Computed values

compound & symmetry & system & functional & remark & result \\
\hline
hydroxylated (-111) surface of monoclinic HfO2 with 2.3 terminal and 2.3 bridging OH groups per nm² & - & C atom (in C3H7Cl2Si; bonded to 3 H and C) of reacted Si(nPr)Cl3 (split into C3H7Cl2Si (on Hf and O) and Cl (on Hf)), areal coverage of 0.76 per square nanometer & r²SCAN+rVV10 & other products may be lower & bond length C-H 1.09 Å; bond length C-C 1.52 Å; height above the adsorbate-free surface's top heavy atom 3.4 Å \\
aqueous-phase B–O hydrolysis of the borosilicate glass model B(OH)2–OSi(OH)3 with H3O⁺ as the acid & - & no further explicit waters, etchant at 1 mol/L, associative path & LC-ωPBE-D3(BJ)/SMD//B3LYP-D4 & this method missed its lab check; with so few waters the separated reactants lie too high, so the etchant seems too reactive & Gibbs energy of the reactant complex relative to the separated reactants (25 °C) -11.7 kJ/mol; Gibbs energy of the first transition state relative to the separated reactants (B-O forms, 25 °C) 69.4 kJ/mol; Gibbs energy of the intermediate relative to the separated reactants (adduct, 25 °C) 49.7 kJ/mol; Gibbs energy of the product complex relative to the separated reactants (25 °C) 14.0 kJ/mol \\
an antiparallel bilayer of PtS2 on H-MoTe2 sliding from AbA BaC to AbA CbA stacking & - & sites lettered from the bottom, anions in capitals, strained to a common lattice & optB86b-vdW & not checked against measurements & lattice constant 3.531 Å; change in the electrostatic potential step (vacuum above minus below) -68.7 mV; switchable 2D polarization (half the magnitude of the change in the vertical dipole per area) 0.304 pC/m \\
a-InGaZnO (In:Ga:Zn = 5:1:6) & - & In atom (neighbours O at 2.08, 2.12, 2.13, 2.15, 2.26 and 2.46 Å; nearest metal Zn at 3.02 Å), no defects, quench #4 & LAK ΔSCF on r²SCAN geometries & not checked against measurements; a learned potential made the glass & core-level In 3d binding-energy shift (relative to its element's mean in the defect-free film) -0.28 eV \\
surface reaction SiCl2I2* → SiCl2I* + I* on the Si-terminated IrSi(011) surface (axes b < a < c) & - & - & RPBE//rev-vdW-DF2 & not checked against measurements & reaction energy (each species adsorbed separately) -1.61 eV \\
an N dangling bond (backed by three Ga) near the interface of Si3N4 on the polar faces of GaN & - & 0.9 Å into the GaN from interface 2, the N face, (000-1), of GaN against Si3N4, total charge 0, reaction: N• + H2 → N-H + H & HISS & one path at one site in one model; the released atom ends up bonded, not free; an end point may not be fully relaxed; more than one step, with one saddle converged; not checked against measurements & energy of the transition state relative to the neutral dangling bond alone and H2 in the gas 0.48 eV \\
OH-terminated α-cristobalite SiO2(101) bearing 4.9 single Si–OH groups per square nanometer & - & N atom (in C4H14N3Sn; bonded to 2 H and Sn; accepting an H bond from O) of the adsorbed product of the step O-Sn(NMe2)3* + NH3 → O-Sn(NH2)(NMe2)2* + HNMe2 (earlier: Sn(NMe2)4 binds at O-H and loses NMe2 as HNMe2), areal coverage of 0.61 per square nanometer & PBEsol ΔSCF on r²SCAN+rVV10 geometries & not checked against measurements; the product may have lower forms & core-level N 1s binding-energy shift (relative to N bonded to 3 H in gaseous NH3) -0.78 eV \\
gas-phase reaction Zr(MeCp)(NMe2)3 → Zr(MeCp)H(NMe2)2 + MeN=CH2 & - & - & transition-state theory on r²SCAN-D4//PBE0-D3(BJ) & not checked against measurements; the saddle lies below the separated products & log10 of the high-pressure rate constant in s⁻¹ (200 °C) -8.3; log10 of the high-pressure rate constant in s⁻¹ (300 °C) -4.7; log10 of the high-pressure rate constant in s⁻¹ (400 °C) -2.1 \\
the gas-phase dissociative electron attachment e⁻ + SiF4(thf) → SiF4⁻ + THF & - & thf: tetrahydrofuran & PBE0-D3(BJ)//ωB97X-D3(BJ) & not checked against measurements & thermochemical threshold energy at 0 K 0.44 eV \\
aluminum- and titanium-doped Pca2_1 HfO2 with the two dopants on 6.25% and 3.12% of the cation sites respectively and 1.56% of the O sites vacant for charge compensation & - & zero stress, single Hf29Al2TiO63 SQS, homogeneous polarization switching via Pbcm, O ions crossing the cation planes & r2SCAN & the same calculation in r2SCAN+rVV10 missed its lab check; real films switch at far lower fields & intrinsic coercive field from the path's steepest slope (forward) 18.1 MV/cm; intrinsic coercive field from the path's steepest slope (backward) 15.9 MV/cm \\
Al-doped ferroelectric orthorhombic HfO2 (Pca2_1, 12.5% of cation sites) with charge-compensating vacancies on 3.12% of the O sites and the dopants successively filling adjacent cation planes perpendicular to the a axis & - & σ = 0, Hf28Al4O62 supercell & LDA & not checked against measurements & lattice constant a 5.174 Å; lattice constant b 4.948 Å; lattice constant c 4.993 Å \\
Ti(OEt)4 adsorbed on bare Cu(111) & - & undissociated, 0.67 molecules/nm² & r²SCAN+rVV10 & - & net Bader charge on the adsorbate -0.09 e; work function change on adsorption -1.76 eV \\
Si–H bond cleavage in Si(OH)3-H by OH⁻ in aqueous solution & - & 3 additional explicit water molecules, 1 M etchant, associative pathway, not the lowest path found & ωB97M-V/SMD//B3LYP-D4 & this method missed its lab check & Gibbs energy barrier at 25 °C (largest rise from the reactants or any minimum reached first) 50.1 kJ/mol \\
SiBr2N(CH3)2 adsorbed on Si-terminated TaSi2(10-12) & - & - & r²SCAN+rVV10//rev-vdW-DF2 & the same calculation in rev-vdW-DF2 missed its lab check & formation energy (against CH4(g), NH3(g), SiH4(g), HBr(g) and H2(g)) -1.81 eV \\
bare Ru(0001) slab & - & reaction C2H3O2* → CH3* + CO2 at a full inhibitor layer of acetic acid (bound by AcOH → C2H3O2* + ½ H2; 7.6 per nm²), 1.57 nm² supercell & rev-vdW-DF2//r²SCAN+rVV10 & r2SCAN+rVV10 missed its lab check on layers' densities and losses; other bonds change too & activation barrier 3.03 eV; reaction energy (to the separated products) 1.17 eV \\
dissociative attachment process e + ZrFCl → Cl + ZrF⁻ in the gas phase & - & - & B2GP-PLYP-D3(BJ)//ωB97X-D3(BJ) & not checked against measurements; spin-contaminated & thermochemical threshold energy at 0 K 4.50 eV \\
wurtzite AlN & P63mc & P on Al's site, in its lowest form at each charge & DD-r²SCAN & not checked against measurements & lowest principal value of the elastic dipole (positive if it expands the crystal) (charge +2, Fermi level at the valence band top) -13.4 eV; middle principal value of the elastic dipole (positive if it expands the crystal) (charge +2, Fermi level at the valence band top) -13.4 eV; highest principal value of the elastic dipole (positive if it expands the crystal) (charge +2, Fermi level at the valence band top) 6.2 eV \\
Si3N4/Si(001) & - & model's 5 Si atoms bonded to three N and one Si in the Si in a stack & PBEsol on HSE06 geometries & atoms' shifts narrowly missed their lab check; one small model of the interface; the frozen core made Si's shifts 12% too large in test molecules & mean initial-state Si 2p binding-energy shift (relative to the mean line inside the Si) 0.90 eV; lowest initial-state Si 2p binding-energy shift (relative to the mean line inside the Si) 0.36 eV; highest initial-state Si 2p binding-energy shift (relative to the mean line inside the Si) 1.31 eV \\
Be and Sn co-doped wurtzite AlN (4.17% and 4.17% of cation sites, respectively) & - & fully relaxed Al44Be2Sn2N48 supercell, one special quasi-random structure & PBEsol & the same calculation in r2SCAN+rVV10 missed its lab check & electromechanical coupling kt² 7.3 % \\
[Ir(NH3)3(H2O)3]⁴⁺ ion in water & - & octahedral coordination, spin doublet & B3LYP-D4/C-PCM with no outer waters & - & shortest bond length from Ir to ammonia 2.046 Å; longest bond length from Ir to ammonia 2.063 Å; shortest bond length from Ir to water 2.008 Å; longest bond length from Ir to water 2.099 Å \\
amorphous SiBCN with 8% H (modelled as Si28B24N54C8H10) & - & reaction Si-C + NH3 → Si-NH2 + H-C of one molecule with one Si-C bond, at one 1.82 Å bond picked as typical, with the attacked Si bonded to 3 N and 1 C, and the leaving C to 2 B and 2 Si at angles of 104°, 111° and 119° to the bond, in the product & r²SCAN+rVV10 & the glass is a bond-switching model; other bonds change too & distance from the attacked Si to the leaving C 3.01 Å; distance from the attacked Si to the molecule's N 1.73 Å; distance from the molecule's N to the transferred H 1.92 Å; distance from the leaving C to the transferred H 1.07 Å \\
polar orthorhombic (Pca21) HfO2 with Nb on 12.5% of the cation sites and N on 6.25% of the anion sites & - & stress-free, one quasi-random Hf28Nb4O60N4 cell & LDA & - & mean static permittivity (at fixed strain) 23.3; static permittivity along the long axis a (at fixed strain) 21.1; static permittivity along b (at fixed strain) 25.6; static permittivity along the polar axis c (at fixed strain) 23.2 \\
5-atom Ru cluster on the bare α-MoO3(010) surface & - & most stable structure located, not reacted with the substrate & rev-vdW-DF2 & the same calculation in r2SCAN+rVV10 missed its lab check; an atom lies within the surface; may include a change of the surface itself & energy to detach one atom as an isolated adatom 0.67 eV \\
bare Mo(110) slab & - & reaction [C4H9O3P]H* + Ru(EtCp)2 → [C4H9O3P]Ru(EtCp)* + EtCpH (Ru(EtCp)2 = bis(ethylcyclopentadienyl)ruthenium) at a full inhibitor layer of butylphosphonic acid (bound by BuPO3H2 → PC4H10O3* + ½ H2; 5.9 per nm²), 1.54 nm² supercell & r²SCAN+rVV10 & not checked against measurements; a structure isn't fully relaxed; from a constrained structure, not a true saddle & transition-state energy (relative to the separated reactants) 7.90 eV; activation barrier (from the adsorbed state) 8.45 eV \\